| Formula | Space group | Case | Method | Remark | Result |
|---|---|---|---|---|---|
| Pd5InSe | P4/mmm | - | rev-vdW-DF2 | - | DOS within ~0.4 eV of E$_{F}$ 0.430 states/eV per atom |
| LaMn$_{2}$SiN | Cmcm, #63 | point defect Fe$_\text{Mn}$, 1 in 12 | PBEsol+DMFT | not the ground state | largest screened d-shell local moment in the paramagnetic phase 1.816 μ_B; largest instantaneous d-electron local moment 2.613 μ_B |
| PdCu$_{4}$ | P4$_{2}$/m, #84 | - | MS1 | - | DOS within ~0.4 eV of E$_{F}$ 0.324 states/eV per atom |
| MgLu$_{2}$TiO$_{6}$(010) surface | P2$_{1}$/c, #14 | 8.3 Å film | DFT-PBEsol | - | electron affinity 2.90 eV |